Calculated properties

Compound; System; Method; Remark; IR band intensity per simulation cell (sum over both field directions parallel to the surface) [km/mol]
(101)-oriented alpha-cristobalite SiO2 with 4.9 Q3 Si-OH surface sites per nm²; band of the O-H stretch of OH bonded to Ge (one mode per cell) at the reacting site before the step Ge-O-H* + Hf(NMe2)4 → Ge-O-Hf(NMe2)3* + HNMe2 (earlier: GeCl4 binds at O-H and loses Cl as HCl, then H2O replaces the grafted group's Cl with OH, releasing HCl (three times)), in-plane cell area of 1.6 nm²; DFT (PBEsol); "not checked against measurements; rough, from few k-points"; 7.9